Fe5Co4Pd (space group P4/m, no. 83); PBEsol; near-Fermi-level density of states (DOS, window half-width ≈ 0.2 eV): 0.950 states/eV per atom; DOS spin polarization near E_F: -70.06 %; maximum local spin moment: 2.740 μB